* tetragonal Os2Al3 (#139), 0.2 atomic percent excess aluminum: r²SCAN + transition-state theory with r²SCAN vibrations (remark: this method missed its lab check on diffusion in compounds; uses lower magnetic states in which it wasn't relaxed; a lower path may exist) activation energy for net-transport (non-tracer) diffusion of Os in the basal plane at 300 °C 3.03 eV, log10 D of Os (D in cm²/s, net transport, not tracer) at 100 °C, perpendicular to the c axis -47.0, log10 D of Os (D in cm²/s, net transport, not tracer) at 300 °C, perpendicular to the c axis -32.8, log10 D of Os (D in cm²/s, net transport, not tracer) at 400 °C, perpendicular to the c axis -28.8, basal-plane Arrhenius prefactor of the net-transport diffusivity of Os, not tracer 7e-07 cm²/s, ΔV* for Os diffusion ⊥ c (net transport, not tracer) 0.75 atomic volumes